Calculated properties

[DD-PBE0 on HSE06 geometries] 4H-silicon carbide [P63mc, #186], Be_Si-Ti_Si complex, 4H, charge state 0, S = 1, Si(h) and Si(k) sites, approx. Cs symmetry: total spin-up minus spin-down population of the Be atoms = 0.11 electrons, total spin-up minus spin-down population of the C atoms = 1.70 electrons, total spin-up minus spin-down population of the Si atoms = 0.09 electrons, total spin-up minus spin-down population of the Ti atoms = 0.10 electrons